Computed values

NOTi$_3$ (C2/m) | r2SCAN | mean ε2 of the transitions between bands from 800 to 2500 nm: 38.4 | mean absorption of a small sphere in water from 700 to 1350 nm: 4.5 μm² per μm³ | mean absorption of a small sphere in water from 400 to 700 nm: 14.8 μm² per μm³
beta-WB (Cmcm) | r2SCAN | mean ε2 of the transitions between bands from 800 to 2500 nm: 32.2 | mean absorption of a small sphere in water from 700 to 1350 nm: 4.0 μm² per μm³ | mean absorption of a small sphere in water from 400 to 700 nm: 13.7 μm² per μm³